Computed values

[TASK] an O vacancy near the interface of monoclinic HfO2(001) on amorphous SiO2, 6.2 Å into the amorphous SiO2 from interface 1 (remark: one site in one model; shallow levels aren't counted; includes a wider rearrangement of the stack): equilibrium defect charge state for E_F at the monoclinic HfO2 VBM = 2 e